Computed values

[r2SCAN meta-GGA] CePt (010) in #63, outermost layer Ce, subsurface Pt: direction-averaged surface stress (tensile positive) = 1.3 N/m
[r2SCAN meta-GGA] PdGa (110) in #198, outermost layer Ga, subsurface PdGa: direction-averaged surface stress (tensile positive) = 1.5 N/m
[r2SCAN meta-GGA] Ti6O (10-10) in #163, outermost layer Ti4O, subsurface 4 Ti: direction-averaged surface stress (tensile positive) = 2.9 N/m
[r2SCAN meta-GGA] MnAl12 (100) in #204, outermost layer 4 Al, subsurface MnAl4: direction-averaged surface stress (tensile positive) = 0.8 N/m
[r2SCAN+U] spinel MnFe2O4 (100) in #227, outermost layer half a plane of Mn, subsurface 2 O: direction-averaged surface stress (tensile positive) = 1.1 N/m
[r2SCAN meta-GGA] thoreaulite (SnTa2O6), (110)-oriented surface, outermost layer half a plane of O, subsurface Ta, 2 O, Sn, O, O and O: direction-averaged surface stress (tensile positive) = 0.8 N/m
[r2SCAN meta-GGA] TmNi4Au (110) in #216, outermost layer half a plane of Ni, subsurface TmNi2Au: direction-averaged surface stress (tensile positive) = 1.6 N/m
[r2SCAN meta-GGA] In3(PO4)2 (100) in #220, outermost layer 0.5 In (out of 3 In), subsurface half a plane of O, P, 2 O, 2.5 In (out of 3 In) and 2 O: direction-averaged surface stress (tensile positive) = 1.1 N/m